## rhombohedral PdCoO<sub>2</sub>(0001)/hexagonal molybdenum diselenide (0001) interface
r²SCAN+rVV10 results
remark: this method failed a lab check: work of separation
separation work: 2.13 J m⁻²

## P4/mmm TiAl(110) on Pmc21 InGaN2(100) [wurtzite (11-20)]
r²SCAN+rVV10 results
remark: this method failed a lab check: work of separation
separation work: 3.39 J m⁻²